Simulation summary

O-doped hcp-Co at 450 K / r2SCAN meta-GGA / solute segregation energy at the strongest trapping site -0.650 eV / volume misfit of the solute atom 9.749 Å^3
Br in Pt at 500 K / r2SCAN meta-GGA / solute segregation energy at the strongest trapping site -1.491 eV / volume misfit of the solute atom 5.984 Å^3